Calculated properties

hexagonal CoCu (11-20) [P-6m2, #187] (t<sub>film</sub> = 6.1 Å) was studied in DFT-PBEsol, where its vacuum work function equals 4.59 eV. Within DFT-PBE, a neutral P vacancy in Al2SbP [P-4m2] (32-atom cell, from the pure elements) is found to have an E<sub>f</sub> of 3.65 eV.